Calculated properties

Compound	System	Functional	Remark	Core-level Pt 4f binding-energy shift (relative to Pt on Si's site at charge 0) [eV]
β-silicon nitride	platinum at the silicon position (Pt_Si), charge -2, atom: Pt with 4 N at 1.92 to 2.34 Å and 1 Si at 2.42 Å, part of the defect	PBEsol ΔSCF on r2SCAN geometries	such values missed their lab check, which had only other elements; the ground state's spin is unsure; less sure, as charge may have moved towards the hole	-2.86